Simulation summary

compound & space group & method & computed bandgap energy [eV] \\
\hline
Be$_4$ReW & P6$_3$mc, hexagonal & r2SCAN & 0.00 \\
Ti$_2$Ba$_3$O$_7$ & I4/mmm, tetragonal & HSE06 & 3.39 \\